a free-standing (001) film of 6 cation layers cut from monoclinic (P21/c) Hf0.5Zr0.5O2, Hf and Zr in alternate planes, 2×1 cell, bare
functional: HSE06 on r²SCAN+rVV10 geometries
remark: not checked against measurements
γ_surf (mean of both faces): 1.5 J m-2
E − E(bulk monoclinic P21/c): 422.8 meV per cation
polymorph energy of the bulk from which the slab was cut, measured from the monoclinic (P21/c) bulk: 0.1 meV per cation
abs. face-to-face vacuum-level offset: 0.53 eV

slab model of the orthorhombic Pca21 HfO₂ (010) surface (free-standing, 4 cation layers), polar axis [001], F-substituted surfaces, 2 O per 26 Å² on each face exchanged for 2 F apiece
functional: LDA on r²SCAN+rVV10 geometries
remark: not checked against measurements; it may have no barrier to the lower form; only metastable
γ_surf (mean of both faces, relative to the crystal and free HF and H2O at 0 K): -0.9 J m-2
total energy referenced to the monoclinic (P21/c) bulk crystal and isolated HF and H₂O at T = 0 K: -332.4 meV per cation
energy of the exchange reaction between the bare film and HF, evolving H₂O, per O replaced by 2 F (negative if exothermic): -2.501 eV
abs. face-to-face vacuum-level offset: 2.11 eV

a free-standing (100) film of 8 cation layers cut from antipolar orthorhombic (Pbca) ZrO2, indexed on a 10.1 × 5.3 × 5.1 Å cell, bare
functional: HSE06 on r²SCAN+rVV10 geometries
remark: not checked against measurements
γ_surf (mean of both faces): 1.8 J m-2
E − E(bulk monoclinic P21/c): 420.7 meV per cation
polymorph energy of the bulk from which the slab was cut, measured from the monoclinic (P21/c) bulk: 55.1 meV per cation
abs. face-to-face vacuum-level offset: 0.00 eV